{"formula": "Ti₂IrPtSi₄", "sg": "Pm, No. 6", "case": "+3% biaxial strain in the (100) plane, other dimensions held", "xc": "DFT-LDA", "mean distance to the nearest neighbour [Å]": 2.535, "shortest distance from Ti to its first shell of neighbours [Å]": 2.605, "longest distance from Ti to its first shell of neighbours [Å]": 3.148}
{"formula": "AgInCl₄", "sg": "C2/m, No. 12", "case": "+1.5% biaxial strain in the (100) plane, other dimensions held", "xc": "PBE+D3(BJ)", "mean distance to the nearest neighbour [Å]": 2.570, "shortest distance from In to its first shell of neighbours [Å]": 2.482, "longest distance from In to its first shell of neighbours [Å]": 2.617}
{"formula": "NbReSe₄", "sg": "P6̄m2, No. 187", "case": "on the lattice of NbReS4", "xc": "rev-vdW-DF2", "mean distance to the nearest neighbour [Å]": 2.536, "mean distance from the Se site to its 3 nearest neighbours [Å]": 2.536}
{"formula": "HfTi₆C₇", "sg": "R3̄m, No. 166", "case": "-4.5% biaxial strain in the (0001) plane, other dimensions held", "xc": "DFT (PBE)", "mean distance to the nearest neighbour [Å]": 2.120, "shortest distance from Ti to its first shell of neighbours [Å]": 2.111, "longest distance from Ti to its first shell of neighbours [Å]": 2.114}